Simulation summary

| formula | system | method | remark | peak cross-section of the O K-edge absorption (1st of 2 peaks) [Mb] | peak cross-section of the O K-edge absorption (2nd of 2 peaks) [Mb] |
|---|---|---|---|---|---|
| am-InGaZnO<sub>4</sub> | O atom (neighbours Zn at 1.98 Å (which has 5 O), In at 2.04 Å (5 O), In at 2.14 Å (5 O)), defect-free, quenched sample 1, 1 eV broadening, energy scale calibrated to ZnO's measured peak | LAK with a full core hole on r²SCAN geometries | not checked against measurements; a learned potential made the glass | 0.61 | 0.97 |